Computed values

amorphous SiO2 with 4.1 OH per nm², reaction Mo(CO)6 → Mo(CO)5* + CO at a full inhibitor layer of 1,2,4-triazole (bound by triazole + OH* → C2H2N3* + H2O; 3.4 per nm²), 1.45 nm² cell, gas at 10 Pa | transition-state theory on rev-vdW-DF2//r²SCAN+rVV10 (remark: not checked against measurements; one patch of a glass that a learned potential made; the slab has a lower form; with estimated vibrations) | log10 of net reaction events per site per second at 150 °C, disregarding competing reactions: -17.0 | log10 of net reaction events per site per second at 250 °C, disregarding competing reactions: -13.8 | log10 of net reaction events per site per second at 350 °C, disregarding competing reactions: -11.6